First-principles data

When the Al_Ni substitutional defect at the coincidence interface of NiSi2(111) terminated by Si and TiN(111) terminated by N (areal solute density 1/0.88 nm⁻², commensurate 7:12 surface cells, θ = 10.9°, ε(TiN) = -2.8%, -2.8%) is calculated with RPBE (remark: the same calculation in r2SCAN missed its lab check; an idealized interface, with no sites tried inside the TiN; the conductor would break within itself first; the fracture surfaces are metastable), the Δ(2γ_int) per solute atom in the Rice-Wang model, solute on the TiN fracture surface (negative = embrittling) is -0.69 eV.
We ran r2SCAN on diffusion of the pair of substitutional Sn and a vacancy on Si sites along the (131) twin boundary in C54 TiSi2 (a < b < c) (remark: not checked against measurements) and found that its ΔE_seg (reference: same defect in bulk TiSi2, negative = segregation favored) is -1.46 eV.
We ran r2SCAN with HSE06 band edges on interstitial P in MgZn7Se8 in F-43m (an ordered alloy) (remark: a lower state may be missing; the guest may have taken a host atom's site; a charge may not be stable; an unsure finite-size correction; the host's gap may be too narrow) and found that its ε(+/3+) − Ev is 0.24 eV and its Ec − ε(+/3+) is 2.25 eV.
When an O atom (bonded to 4 Zn; 3.08 Å from the defect) at an O vacancy (charge +2; the missing O was bonded to 1 In and 3 Zn; nearest metals Zn at 2.2 Å, Zn at 2.2 Å, In at 2.6 Å, Zn at 2.6 Å and Zn at 3.5 Å) in amorphous oxide of In and Zn in the atomic ratio 1:3 is calculated with LAK on r2SCAN geometries (remark: such values missed their lab check; a learned potential made the glass), the ¹⁷O quadrupole coupling constant (C_Q) is 3.05 MHz.
When 5-atom magnesium cluster on the (111) surface of rhodium (most favorable lying-down configuration) is calculated with PBEsol, the d_min(Mg-Mg) in the cluster is 3.05 angstrom, the shortest distance to a surface Rh atom is 2.49 angstrom, the cluster charge by Bader (QTAIM) partitioning is 5.32 e, the cluster-projected net spin moment, Hirshfeld scheme is 0.0 Bohr magnetons and the cluster adhesion energy referenced to the unrelaxed gas-phase cluster in its supported shape (positive means bound) is 11.79 eV.
We ran RPBE on rescaled PBEsol geometries on the solute Co on the (111) surface of Cu in Fm-3m (unreconstructed, with the A step (close-packed, with a square microfacet), on the vicinal (557) surface with terraces 12.4 Å wide, one Co per 7.6 Å of step, relative to Co in place of a top-layer Cu atom in the terrace's middle) (remark: not checked against measurements) and found that its site energy of the solute embedded in the step edge in place of one copper atom is 0.16 eV and its site energy for substitution of a top-layer Cu atom at the foot of the step is -0.05 eV.
We ran RPBE//rev-vdW-DF2 on Al(N(CH3)2)Br* → Al(N(CH3)2)* + Br* on the Al-terminated D0_23-ZrAl3(110) surface (remark: this method puts whole depositions too far uphill) and found that its reaction energy relative to isolated adsorbed species, without coadsorbate interactions is 0.34 eV.
We ran HSE06 on r2SCAN geometries on an O atom (bonded to 1 In and 3 Zn at 1.94 to 2.16 Å) in amorphous oxide of In and Zn in the atomic ratio 1:5 (defect-free quenched configuration #4) (remark: such values missed their lab check; a learned potential made the glass) and found that its ¹⁷O quadrupole coupling constant (C_Q) is -2.86 MHz.
When a surface Hf atom (bonded to 4 O, and to O of the adsorbate; 0.9 Å below the adsorbate-free surface's top heavy atom) beside intact adsorbed iPrOH on bare monoclinic HfO2(001) (coverage 0.95 per nm²) is calculated with r2SCAN ΔSCF on r2SCAN+rVV10 geometries (remark: its lab check passed, but had no case like this; the surface is metastable, as it has a lower form; its calibration, in a metal, may not carry over; at best metastable, as a reacted form is lower; a bond of the surface opens; less sure for a transition metal in a compound), the binding energy Eb of the hafnium 4f7/2 level with respect to the vacuum level of the surface without adsorbates (calibrated to one measured line) is 22.37 eV.
We ran HSE06 on the W_{In} defect in zinc-blende indium phosphide (overall spin moment 2 μB when the defect charge is +1, 1 μB when it is 0) (remark: such values missed their lab check) and found that its E(q = +1, Req of q = 0) − E(q = +1, Req of q = +1) is 0.09 eV, its dimensionless Huang–Rhys coupling constant S for the defect relaxing in charge state +1 from its charge 0 geometry is 4.5, its effective phonon frequency ħΩ for charge state +1 in the +1/0 configuration coordinate diagram is 17 meV, its E(q = 0, Req of q = +1) − E(q = 0, Req of q = 0) is 0.09 eV, its dimensionless Huang–Rhys coupling constant S for the defect relaxing in charge state 0 from its charge +1 geometry is 4.4 and its effective phonon frequency ħΩ for charge state 0 in the +1/0 configuration coordinate diagram is 17 meV.
When an O atom (bonded to 3 In; 2.33 Å from the defect) at an O vacancy (charge +2; the missing O was bonded to 3 In and 1 Ga; nearest metals In at 2.4 Å, Ga at 2.5 Å, In at 2.5 Å, In at 2.6 Å and Ga at 3.3 Å) in amorphous oxide of In and Ga in the atomic ratio 2:1 is calculated with r2SCAN (remark: not checked against measurements; a learned potential made the glass; includes a lasting rearrangement of the glass; without the cell's charged background, about 0.2 eV higher per unit of positive charge; with the core hole its sign may differ), the initial-state chemical shift of the O 1s binding energy from its mean in the defect-free film is -0.38 eV and the O 1s BE shift (initial state only, same atom, defective minus pristine) is 0.45 eV.
We ran DD-RSH-CAM on the Ba_{Si} defect in silicon carbodiimide nitride (Si2CN4) in Aea2 and found that its zero-phonon energy for electron capture at a centre of charge -1 is 4.40 eV, its lattice reorganization energy λ (e⁻ capture, initial q = -1) is 1.24 eV, its ⟨ħω⟩ (e⁻ capture, initial q = -1) is 100 meV, its classical electron capture barrier ΔEb (initial charge -1) is 2.02 eV, its peak photon energy emitted if electron capture by the -1 charge state is radiative is 3.16 eV and its 300 K emission peak width (FWHM) for capture of a CBM electron by the -1 charge state is 0.85 eV.